Simulation summary

Task: estimate the DFT-PBE result for the (100) surface of CuS2 (Pnnm) (7.1 Å film).
Answer: density of states within about 0.2 eV of the Fermi level 0.631 states/eV per atom

Task: estimate the revPBE result for a (110) film of LaCu2In (about 7 Å thick).
Answer: density of states within about 0.2 eV of the Fermi level 0.665 states/eV per atom

Q: What does DFT-PBE give for Va_Zn× (site 1 of 3) in ordered Cd₀.₂₅Zn₀.₇₅S (P3m1) (32-atom supercell)?
A: The mean outward shift of the defect site's first shell of neighbours is 0.031 Å and the largest shift of a host atom is 0.057 Å.

Q: What does rVV10 give for a sheet of 1T-CrTe2 (P-3m1) (1 layer)?
A: The mean distance to the nearest neighbour is 2.728 Å, the height between the outermost atoms is 3.351 Å and the lattice constant a is 3.728 Å.

Task: estimate the DFT-HSE06 result for a (001)-oriented slab of burnt lime (approximately 14 Å thick, with Mg on the outermost Ca sites).
Answer: ionization potential 6.63 eV

Q: What does DFT-PBEsol give for the (100) surface of hafnium(IV) oxide (P4₂/nmc) (8.9 Å thin film)?
A: The mean distance to the nearest neighbour is 2.058 Å, the distance between the film's outermost nuclei is 7.281 Å and the shortest distance between two atoms is 2.012 Å.

Task: estimate the DFT-PBEsol result for the (101̄1) surface of carbon (R3̄) (H-capped slab of thickness 13.4 Å).
Answer: calculated band gap 2.85 eV
As measured, C (diamond, Fd-3m) has a band gap of 5.45 eV (undoped).

Q: What does PW91 give for Mg_Cd× in ZnCdMg₂O₄ (P3m1) (32-atom supercell)?
A: The calculated widest gap near the Fermi level is 1.433 eV and the calculated gap between filled and empty levels is 1.433 eV.

Q: What does DFT-r2SCAN give for La substituting for Y in B2 MgY (Pm-3m) (1 in 16)?
A: The substitution energy is 0.09 eV.

Task: estimate the PW91 result for copper monoxide (P4₂/mmc).
Answer: density of states within about 0.2 eV of the Fermi level 0.564 states/eV per atom and mean Fermi velocity 2.918 10⁵ m/s

Q: What does DFT-PBE give for the (010) surface of NbTiGe₂ (Cmmm) (9.4 Å thin film)?
A: The work function is 3.87 eV.

Q: What does DFT-r2SCAN give for the (101̄0) surface of dhcp cobalt metal (P6₃/mmc) (8.6 Å thin film)?
A: The calculated band gap is 0.00 eV.
Measurements on bulk Co (phase not stated) find a band gap of 0 eV (a metal, no gap).

Task: estimate the DFT-PBE result for the (010) surface of TiVSi2 (Cmmm) (6.3 Å film).
Answer: work function 3.88 eV

Task: estimate the RPBE result for a two-dimensional (2D) nanosheet of tantalum disulphide.
Answer: work function 5.83 eV

Q: What does DFT-PBEsol give for a neutral Nb vacancy in TaNbCN (P3m1) (36-atom cell, from the pure elements)?
A: The defect formation energy is 3.59 eV.

Task: estimate the DFT-PBE result for a (112̄0)-oriented slab of tantalum(III) nitride (approximately 7 Å thick, with Mo on the outermost Ta sites).
Answer: mean distance to the nearest neighbour 2.138 Å, height between the outermost atoms 5.578 Å and distance from a replaced site to the nearest atom of the rest of the film 2.043 Å

Q: What does DFT-PBEsol give for In₂Al₅ScN₈ (P2/m)?
A: The mean electron mass is 0.50 electron masses.

Task: estimate the DFT-r2SCAN result for N_H in RhLi₄H₄ (I4/m) (1-in-16 replacement) (remark: doubtful: it includes the strain energy of another functional's geometry).
Answer: substitution energy 0.01 eV

Q: What does DFT (LDA) give for the (110) surface of ordered Ga₀.₅Al₀.₅N (P4/mmm) (10.3 Å thin film)?
A: The ionization potential is 4.66 eV.

Q: What does DFT-PBEsol give for Fe_Ti in BST 50/50 (I4mm) (1-in-6 replacement) (remark: doubtful: the moment doesn't fit the electron count, so bands are partly filled on this k-mesh)?
A: The calculated widest gap near the Fermi level is 0.303 eV and the calculated gap between filled and empty levels is 0.000 eV.
Experiment gives Ba0.5Sr0.5TiO3 (alloy, Pm-3m) an optical gap of 3.05 eV (film, spin-coated at 5500 rpm on Si, annealed at 850 C, Tauc plot from reflectance).

Q: What does MS2 give for the (11-20) surface of In2AsSb (P3m1) (4.4 Å film) (remark: doubtful: it includes the strain energy of another functional's geometry)?
A: The surface energy is 0.38 J/m².

Task: estimate the optB88-vdW result for the (110) surface of Al₂NiRh (P4/mmm) (4.1 Å thin film).
Answer: work function 4.68 eV

Task: estimate the DFT-PBE result for ordered Sc₀.₆Al₀.₄N (I4/mmm).
Answer: volume 10.5 Å³ per atom

Q: What does DFT-PBE give for the (110) surface of NaCl-type sodium bromide (4.3 Å thin film)?
A: The surface energy is 0.21 J/m².
Measurements on NaBr (Fm-3m) find a surface energy of 0.178 J/m² ((001) face, extrapolated to 0 K, cleavage or contact angle).